formula & space group & case & functional & remark & result \\
\hline
Ba₃Sb₄O & No. 14 & (011) surface plane, Sb termination above Sb, from the bulk band edges & HSE06 & - & electron affinity 3.80 eV \\
Tb₃MnB₇ & No. 63 & (100) surface plane, Tb₃MnB₇ termination above Tb₃MnB₇ & r²SCAN & - & tensile surface stress averaged over directions 2.6 N/m \\
thulium oxyiodide (TmOI) & No. 129 & Zr-on-Tm substitution & r²SCAN+rVV10 with HSE06 band edges & 4f levels left out & transition level above valence band (+1/0) 2.94 eV; transition level below conduction band (+1/0) 1.33 eV \\
praseodymium arsenide (PrAs) & No. 225 & - & r²SCAN+rVV10 & - & nearest neighbours (Pr–As) 3.03 Å \\
RbNaTiO₃ & No. 15 & (010) surface plane, Rb termination above O & r²SCAN & - & filled surface states above valence top 0.13 eV; tensile surface stress averaged over directions 0.5 N/m \\
Sb2(SO4)3 & P21/c & O vacancy, site 4e at 0.21 0.06 0.07 & r²SCAN with HSE06 band edges & further charges may be stable & transition level above valence band (+2/0) 1.87 eV; transition level below conduction band (+2/0) 3.71 eV \\
Zn2SnSiAs4 & I-4 & As vacancy & DD-RSH-CAM & - & transition level above valence band (+1/0) 0.56 eV; transition level below conduction band (+1/0) 0.94 eV; transition level above valence band (0/-1) 0.90 eV; transition level below conduction band (0/-1) 0.59 eV \\
orthorhombic lutetium molybdate & - & Nb-on-Mo substitution, on the 8d position, fractional coordinates 0.14, 0.39, 0.38 & DD-RSH-CAM & - & transition level above valence band (+2/+1) 2.87 eV; transition level below conduction band (+2/+1) 5.07 eV; transition level above valence band (+1/0) 3.24 eV; transition level below conduction band (+1/0) 4.69 eV; transition level above valence band (0/-1) 3.44 eV; transition level below conduction band (0/-1) 4.49 eV \\
Ag2GaAlSe4 & I-4 & Se vacancy & r²SCAN+rVV10 with HSE06 band edges & - & zero phonon line (hole capture at charge -1) 1.47 eV; relaxation energy (hole capture at charge -1) 0.26 eV; mean phonon energy (hole capture at charge -1) 22 meV; lower bound on the Huang Rhys factor (hole capture at charge -1) 11.4; classical barrier to nonradiative capture (hole capture at charge -1) 1.45 eV; emission peak if radiative (hole capture at charge -1) 1.22 eV \\
BaCoF₅ & No. 19 & (001) surface plane, 2 F termination above BaF & r²SCAN+U & - & moment within spheres of topmost atoms (Co) 3.09 μB \\
Th3P4-type Nd₃S₄ & - & (100) surface plane, a half-occupied layer of S termination above 2 Nd & r²SCAN & - & work function 2.56 eV \\
sapphire (alumina) & - & Be-on-Al substitution & r²SCAN with HSE06 band edges & - & emission width at 300 K (electron capture at charge 0) 0.83 eV \\
zinc telluride (ZnTe) & - & tellurium–zinc divacancy (V_Te–V_Zn) & HSE06 & - & transition level above valence band (0/-2) 1.59 eV; transition level below conduction band (0/-2) 0.65 eV \\
ordered CaI₀.₅Br₁.₅ & No. 166 & - & HSE06 & - & calculated layer band gap 5.64 eV \\
YSnF₇ & No. 14 & (001) surface plane, F termination above F, F (out of SnF), Sn (out of SnF) and 2 F, from the bulk band edges & HSE06 & - & electron affinity 4.75 eV \\
tetragonal spinel lithium zinc niobate & No. 95 & (100) surface plane, a half-occupied layer of Li termination above 2 O & r²SCAN & - & outer atoms move out from slab middle (Li) -0.08 Å \\